crystal	space group	method	total magnetic moment per atom [μB/atom]
MgMnGe	P4/nmm	vdW-DF-C09	0.68